DFT results

Task: estimate the r2SCAN molecular dynamics result for one impact of a neutral 15 eV He atom on clean W(100) (normally incident, aimed 1.63 Å from a top-layer W atom and 1.06 Å from one 1.5 Å deep, substrate temperature 0 K, depths relative to the highest substrate atom, negative above it) (remark: one trajectory, not a mean).
Answer: distance from the projectile to its nearest atom (at 0.5 fs) 3.52 Å, distance from the projectile to its nearest atom (at 2.9 fs) 2.96 Å, distance from the projectile to its nearest atom (at 5.3 fs) 2.45 Å, distance from the projectile to its nearest atom (at 7.8 fs) 2.01 Å, distance from the projectile to its nearest atom (at 10.4 fs) 1.71 Å and distance from the projectile to its nearest atom (at 13.2 fs) 1.67 Å

Q: What does r2SCAN molecular dynamics give for one impact of a neutral 25 eV Ar atom on Si(100)-(2×1), with one Br on each dimer atom (incident along the normal, on a line that passes 0.93 Å from Br 2.1 Å above the top and 0.70 Å from Si at the top, slab at 0 K, depths below the host's highest atom, negative above it) (remark: one trajectory, not a mean)?
A: The distance from the projectile to its nearest atom (at 1.2 fs) is 3.84 Å, the distance from the projectile to its nearest atom (at 7.1 fs) is 3.21 Å, the distance from the projectile to its nearest atom (at 13 fs) is 2.60 Å, the distance from the projectile to its nearest atom (at 19.2 fs) is 2.03 Å, the distance from the projectile to its nearest atom (at 26.8 fs) is 1.70 Å and the distance from the projectile to its nearest atom (at 28.6 fs) is 1.73 Å.

Q: What does r2SCAN molecular dynamics give for one impact of a neutral 15 eV Ar atom on fluorinated m-HfO2(-111) (18.3 F/nm²) (incident along the normal, aimed at a point 0.1 Å from the highest atom, which is F, on a line that passes 0.08 Å from F 1.8 Å above the top and 0.69 Å from Hf at the top, slab at 0 K, depths below the host's highest atom, negative above it) (remark: one trajectory, not a mean)?
A: The distance from the projectile to its nearest atom (at 108.1 fs) is 3.67 Å.

Task: estimate the r2SCAN molecular dynamics result for one impact of a neutral 4 eV Xe atom on bare Pt(111) (incident at 45° from the normal, on a line that passes 1.69 Å from Pt at the top and 0.41 Å from Pt at the top, slab at 0 K, depths below the host's highest atom, negative above it) (remark: one trajectory, not a mean).
Answer: distance from the projectile to its nearest atom (at 1.3 fs) 4.46 Å, distance from the projectile to its nearest atom (at 27.2 fs) 4.13 Å, distance from the projectile to its nearest atom (at 53.7 fs) 3.54 Å, distance from the projectile to its nearest atom (at 80.2 fs) 2.98 Å, distance from the projectile to its nearest atom (at 107.3 fs) 2.49 Å and distance from the projectile to its nearest atom (at 131 fs) 2.29 Å